Simulation summary

Cl4NbO2V (space group P1, triclinic) by r2SCAN => E_f -1.97 eV atom⁻¹
Al2O12Si3Sr3 (space group Ia-3d, cubic) by HSE06 => calculated direct band gap 6.41 eV
W8Mo3Te6S16 (space group P321) by r²SCAN with independent particles and HSE06's gap => difference in optical absorption threshold between polarizations 0.86 eV, ε∞ (IPA) 12.58, maximum theoretical power conversion efficiency (PCE) of a solar absorber layer 500 nm thick 28.1 %, absorption coefficient at 589 nm 8.55 per μm
SSe3Y4 (space group R-3m, rhombohedral) by r²SCAN+rVV10 => E_f -2.10 eV atom⁻¹
Bi17Te2 (space group R-3m) by r²SCAN+rVV10 => bulk modulus K 36 GPa
MgCdS2 (space group P3m1) by r²SCAN+rVV10 => atomic volume 23.7 Å³/atom
MgO3Zn2(10-10) slab (space group P63mc, hexagonal) by r2SCAN => γ_surf 1.24 J/m2
B2O5Si (space group P21, monoclinic), temperature: 300 by HSE06 => HSE06 BTE lattice thermal conductivity κL in the best-conducting direction at 300 K 28.88 W m⁻¹ K⁻¹, directionally averaged lattice thermal conductivity κL of the isotopically pure crystal at 300 K from the HSE06 phonon BTE 20.87 W m⁻¹ K⁻¹, τ_4ph⁻¹/τ_tot⁻¹ for heat-carrying phonons at T = 300 K (HSE06, Boltzmann equation) 9.3 %, cutoff MFP giving half of the total lattice thermal conductivity at 300 K by the BTE with the HSE06 hybrid functional 61.6 nm, a-axis lattice thermal conductivity at 300 K (BTE, HSE06) 14.19 W m⁻¹ K⁻¹, lattice thermal conductivity along the b axis at 300 K from the Boltzmann transport equation with HSE06 18.58 W m⁻¹ K⁻¹
Al3Ge3Y(11-23) slab (space group R-3, rhombohedral) by r2SCAN => E_vac − EF 3.91 eV
As2CdMgZn (space group P3m1, trigonal) by r²SCAN+rVV10 => magnetization M 0.00 μB/atom
AlO6Sr2Ta (space group P63mc, hexagonal) by HSE06 => calculated Eg 5.08 eV
CuLaS3Sr (space group Pnma, orthorhombic) by r2SCAN => max. principal κL (300 K, BTE, r2SCAN) 2.78 W m⁻¹ K⁻¹
Ag2In2S5Zn (space group Cm, monoclinic) by Boltzmann equation in r²SCAN => lattice thermal conductivity (κxx + κyy + κzz)/3 at 300 K (r2SCAN, BTE) 1.43 W m⁻¹ K⁻¹, 300 K lattice thermal conductivity (LTC) in the lowest-κ direction from r2SCAN Boltzmann transport calculations 1.03 W m⁻¹ K⁻¹, max-to-min anisotropy ratio of the phonon thermal conductivity at 300 K from r²SCAN BTE calculations 1.88, r2SCAN Boltzmann-equation mean phonon linewidth relative to frequency at 300 K 2.89 %, r2SCAN BTE coherent share of κ_lat at 300 K 8.12 %
Bi2InNi3YZr2 (space group Imm2, orthorhombic), temperature: 300 by Boltzmann equation in r²SCAN+rVV10 => lattice thermal conductivity (κxx + κyy + κzz)/3 at 300 K (r2SCAN, BTE) 6.85 W m⁻¹ K⁻¹, 300 K lattice thermal conductivity (LTC) in the lowest-κ direction from r2SCAN Boltzmann transport calculations 6.01 W m⁻¹ K⁻¹, max-to-min anisotropy ratio of the phonon thermal conductivity at 300 K from r²SCAN BTE calculations 1.26, r2SCAN Boltzmann-equation mean phonon linewidth relative to frequency at 300 K 0.67 %, r2SCAN BTE coherent share of κ_lat at 300 K 1.88 %
HgSSeZn (space group R3m, rhombohedral) by HSE06+D3 => calculated Eg 1.28 eV
Bi2InRh3(20-21) slab (space group P-6m2, hexagonal) by r²SCAN+rVV10 => γ_surf 1.23 J/m2
SSeSn2 (space group Pmc21, orthorhombic), temperature: 300 by Boltzmann equation in r²SCAN+rVV10 => lattice thermal conductivity (κxx + κyy + κzz)/3 at 300 K (r2SCAN, BTE) 1.78 W m⁻¹ K⁻¹, 300 K lattice thermal conductivity (LTC) in the lowest-κ direction from r2SCAN Boltzmann transport calculations 1.10 W m⁻¹ K⁻¹, max-to-min anisotropy ratio of the phonon thermal conductivity at 300 K from r²SCAN BTE calculations 2.69, r2SCAN Boltzmann-equation mean phonon linewidth relative to frequency at 300 K 2.10 %, r2SCAN BTE coherent share of κ_lat at 300 K 4.74 %
Al2BaGa2Se7 (space group Pmn21, orthorhombic), temperature: 300 by r2SCAN => κL,c(300 K) from DFT (r2SCAN) + phonon BTE 0.95 W m⁻¹ K⁻¹
AlGa2Li4 (space group R-3m, rhombohedral) by r2SCAN => rigidity modulus 32 GPa, E-modulus 76 GPa
CuISeTe (space group P21/c, monoclinic) by r²SCAN+rVV10 => density 5.65 g/cm^3, energy relative to the most stable decomposition products -20 meV/atom, cohesive energy 2.86 eV atom⁻¹
BeO3Si (space group Cc, monoclinic) by r2SCAN => rigidity modulus 75 GPa, E-modulus 180 GPa
Hf4Pt3S16Sn (space group R-3m, rhombohedral) by r²SCAN+rVV10 => atomic volume 21.7 Å³/atom
LaMg2N4Nb (space group Pmn21, orthorhombic) by DD-RSH-CAM with spin-orbit coupling => calculated Eg 3.95 eV
BeN8Si4Zn3 (space group P21, monoclinic) by HSE06 => E_f -0.96 eV atom⁻¹
Ti5NbTe2 (space group P-4m2), spin-orbit: if heavy by Eliashberg theory (on r²SCAN's linear response, with PBEsol's spin-orbit correction) => r2SCAN superconducting coherence length in the clean limit, including any spin-orbit correction 20 nm, superconducting gap variation across the Fermi surface (r2SCAN, SOC-corrected where applicable) 27 %, λep⟨(ħω)²⟩ in r²SCAN, including any correction for spin–orbit coupling 369 meV²
Li3Rh (space group Pnma, orthorhombic) by r2SCAN => magnetization M 0.00 μB/atom
In4STe2 (space group P2/m, monoclinic) by r²SCAN+rVV10 => magnetization M 0.00 μB/atom
CsCuS2Te2 (space group P212121, orthorhombic) by r2SCAN => density 4.43 g/cm^3, energy relative to the most stable decomposition products 57 meV/atom, cohesive energy 2.99 eV atom⁻¹
NiS2Zr (space group P63mc, hexagonal), non-spin-polarized by r²SCAN+rVV10 => calculated Eg 0.07 eV
Be13SnTe14 (space group P3m1), (11-22) surface by r²SCAN+rVV10 (remark: perhaps lowered by a distortion) => γ_surf 0.58 J/m2
SrRu2H6 (space group Pnma) by HSE06 => atomic volume 8.8 Å³/atom
C10Mo4Sc4TaTi(10-13) slab (space group P-3m1, trigonal) by r2SCAN => γ_surf 2.19 J/m2